First-principles data

[r2SCAN on r2SCAN+rVV10 geometries] silicon-rich hydrogenated amorphous silicon nitride (SiN:H) with 13% H (modelled as Si52N56H16), reaction Si-N + H2O → Si-OH + H-N of one molecule with one Si-N bond, at one 1.71 Å bond picked as typical, with the attacked Si bonded to 4 N, and the leaving N to 3 Si at angles of 105° and 117° to the bond (remark: not checked against measurements; the glass is a bond-switching model): energy of the pre-reaction complex relative to the gas-phase molecule and the bare glass = -0.27 eV
[r2SCAN+rVV10] zero-bias junction of w-Zn0.67Mg0.33O(0001) with N-terminated NbN(111) on both sides, 8 cation planes thick, ordered alloy with zigzag chains of the rarer cation, rock-salt NbN strained to fit the film, abrupt single-domain model, planes counted from the interface that the polarization points away from (remark: not checked against measurements; an electrode reconstructed): plane-resolved DOS at E = EF in cation plane no. 1 = 0.0018 per eV per cation, plane-resolved DOS at E = EF in cation plane no. 2 = 8e-05 per eV per cation, plane-resolved DOS at E = EF in cation plane no. 3 = 1.2e-05 per eV per cation, plane-resolved DOS at E = EF in cation plane no. 4 = 3.7e-06 per eV per cation, plane-resolved DOS at E = EF in cation plane no. 5 = 6.8e-06 per eV per cation, plane-resolved DOS at E = EF in cation plane no. 6 = 6.1e-05 per eV per cation
[PBEsol ΔSCF on r2SCAN geometries] monoclinic Ga2O3, sulfur on the oxygen site, charge 0, on the O site with 3 Ga at 1.84 to 1.94 Å, atom: O with 3 Ga at 1.85 to 1.95 Å, 2.8 Å from the defect (remark: such values missed their lab check): O 1s XPS chemical shift vs. the equivalent site in the defect-free crystal = -0.15 eV, O 1s core-level binding energy shift relative to the average over O sites in the perfect crystal = -0.37 eV
[DFT-r2SCAN] a-InGaZnO4, O atom (bonded to 1 In and 3 Ga; 2.81 Å from the defect) at an O vacancy holding one H (charge +1; as H on metal; the missing O was bonded to 1 In, 1 Ga and 1 Zn; nearest metals Ga at 2.0 Å, In at 2.3 Å, Zn at 2.5 Å, Ga at 2.8 Å and Ga at 3.2 Å) (remark: such values missed their lab check; a learned potential made the glass): ¹⁷O quadrupole coupling constant (C_Q) = 2.89 MHz, asymmetry parameter of the nuclear quadrupole interaction = 0.49